amorphous SiO2 surface at a coverage of 4.1 Si-CH3 groups per nm², P atom (in a molecule with no bond to the surface; bonded to 3 O and C) of intact adsorbed BuPO3H2, adsorption density 0.69 nm⁻² | HSE06 ΔSCF on r2SCAN+rVV10 geometries (remark: not checked against measurements; one small patch, and a learned potential made the glass) | core-level P 2p3/2 binding-energy shift (relative to P bonded to 3 O and C in gaseous BuPO3H2) -1.30 eV
dipolar dissociation (DD) channel e⁻ + WHF5 → F⁻ + [WHF4]⁺ + e⁻ (gas phase) | ωB97M-V//ωB97X-D3(BJ) (remark: not checked against measurements) | thermodynamic threshold energy at 0 K 9.93 eV
Rh(OH) + Cl⁻ channel of DEA to gaseous RhCl(OH) | CCSD(T)//ωB97X-D3(BJ) (remark: not checked against measurements) | thermodynamic threshold energy at 0 K 0.00 eV
gas-phase reaction CF3CHCHC(CF3)O → CF2CCHC(CF3)O + HF | ωB97M(2)//PBE0-D3(BJ) (remark: the same calculation in ωB97M-V missed its lab check on main-group barriers) | enthalpy of activation at 298 K for a single step 317.9 kJ mol⁻¹
amorphous In-Zn-O with In:Zn = 5:1, O atom (bonded to 3 In at 2.07 to 2.14 Å), undefected host, quenched structure no. 2 | r2SCAN with semicore states (remark: such values missed their lab check; a learned potential made the glass) | C_Q(¹⁷O) 4.19 MHz
Si–N bond-breaking reaction between H3PO4 and Si(OH)2F-NHSiH3 (silicon nitride in the cluster approximation) under aqueous conditions, associative attack at 1 molar etchant, with 3 more water molecules included explicitly | LC-ωPBE-D3(BJ)/SMD//B3LYP-D4 (remark: this method missed its lab check) | free energy of the product complex with respect to the isolated reactants at 25 °C -27.2 kJ mol⁻¹
Al substituting for Ru at the Σ3 (112)[1-10] symmetric tilt grain boundary in CsCl-type RuAl, one antisite atom per 0.87 nm² | r2SCAN (remark: not checked against measurements; the host has moments that may be an artifact) | E_seg,min (from a substitutional site in bulk RuAl, negative if bound) -0.64 eV
amorphous SiCN:H dielectric whose H atomic fraction is 39% (represented by Si36N22C28H54), one H2O molecule, diffusion bottleneck in a single cell, its center 1.94 Å from the closest atom of the guest-free glass, closest contact d(H···H) = 1.90 Å | PBE0-D3(BJ) on r2SCAN+rVV10 geometries (remark: not checked against measurements; the glass is a bond-switching model; for the intact gas, which may also react with the glass) | activation energy for permeation, from the gas phase to the top of the easiest path through the glass 0.01 eV | diffusion energy barrier ΔE_diff (top of the easiest pathway through the glass, with the lowest-energy site as zero) 0.65 eV
the gas-phase ligand exchange Ga(CH3)3 + AlI3 → Ga(CH3)2I + Al(CH3)I2 | ωB97X-D3(BJ) | Ga–C bond distance (reacting bond, first reactant) 1.97 angstrom | MBO of the reacting Ga–C bond in reactant 1 1.03 | Hirshfeld charge of Ga in the first reactant 0.52 e | length of the reacting Al–I bond in the second reactant 2.43 angstrom | Al–I Mayer bond order in the second reactant (reacting bond) 1.29 | q_Hirshfeld(Al) in reactant 2 0.35 e
2H-WS2 (P63/mmc), Bi on W's site | DD-RSH-CAM (remark: a lower state may be missing; this method missed its lab check) | maximum stable charge state 0.00 e
amorphous In-Ga-Zn oxide (In:Ga:Zn = 3:1:2), O atom (bonded to 1 In, 1 Ga and 1 Zn; 3.78 Å from the defect) at interstitial H (charge +1; as a hydroxyl; nearest metals Ga at 2.7 Å, In at 2.8 Å, In at 2.8 Å, In at 2.8 Å and Zn at 2.9 Å) | HSE06 on r2SCAN geometries (remark: such values missed their lab check; a learned potential made the glass; includes a lasting rearrangement of the glass) | C_Q(¹⁷O) 6.00 MHz
clean (0001) facet of Ru, (2,4-dimethylpentadienyl)(ethylcyclopentadienyl)ruthenium adsorbed on a full inhibitor layer of bis(dimethylamino)dimethylsilane (bound by SiMe2(NMe2)2 → SiC6H17N2* + ½ H2; 1.9 per nm²), less one molecule per cell,, supercell area of 1.57 nm² | r2SCAN+rVV10 (remark: not checked against measurements) | adsorption energy for molecular (undissociated) adsorption, negative if favourable -1.38 eV